Simulation summary

compound  system  method  remark  solute-induced change in the work of separation per solute atom in the Rice-Wang model, lowest-energy site on either fracture surface (negative = embrittling) [eV]
Ta at the Σ7 (321)[-111] symmetric tilt grain boundary in fcc Cu  one solute atom per 0.96 nm²  RPBE  only its sign in r2SCAN was checked against measurements  0.15